Calculated properties

thermal ALD process for MoSi2 with a Mo(CO)6 dose, then a SiH3N(CH3)2 dose, on Mo/Si-terminated tetragonal MoSi2(110), doses: 10 Pa for 2 s then 100 Pa for 10 s, with 5 s purges
functional: a mean-field microkinetic model on optB88-vdW//rev-vdW-DF2 (worse than guessing on published processes)
remark: this model missed its lab check; growth from the precursor alone may be false; the model has no sink for the precursor's carbon, so any that stays limits growth; saturation is unsure, as dense layers rebuild the surface; no growth of MoSi2, with solid C favoured; that may be false, as this functional puts deposition too far uphill; the precursor alone deposits more if its residues can form a compound
net Mo growth per cycle (300 °C): 0.00 atoms/nm²
net Si growth per cycle (300 °C): 0.0054 atoms/nm²
net Mo growth per cycle (400 °C): 0.0060 atoms/nm²
net Si growth per cycle (400 °C): 0.012 atoms/nm²